DFT results

Mo(110), with half a layer of O in threefold hollows (2×1), surface Mo atom (bonded to 2 O and 10 Mo, and to C of the adsorbate; 1.0 Å below the adsorbate-free surface's top heavy atom) beside reacted GaEt3 (split into C4H10Ga (on O) and C2H5 (on Mo)), coverage 0.89 per nm²
functional: r²SCAN ΔSCF on r²SCAN+rVV10 geometries
remark: its lab check passed, but had no case like this; other products may be lower
binding energy Eb of the molybdenum 3d5/2 level with respect to the Fermi energy after calibration to one experimental line: 228.37 eV
ΔBE(Mo 3d5/2) vs. the substrate peak: 0.47 eV
Mo 3d5/2 BE shift from the substrate line (initial-state part only): 0.56 eV
final-state contribution to the Mo 3d5/2 core-level shift relative to the substrate peak: -0.09 eV